{"formula": "tetragonal Mg2RuAl", "sg": "P4mm", "xc": "r²SCAN", "atomic volume [A^3/atom]": 17.1}
{"formula": "orthorhombic SiTeCl2", "sg": "Cmcm", "xc": "HSE", "theoretical minimum direct band gap [eV]": 3.31, "theoretical SOC-corrected band gap [eV]": 3.05, "ρ_calc [g/cm^3]": 2.36, "energy relative to competing phases [meV per atom]": 39}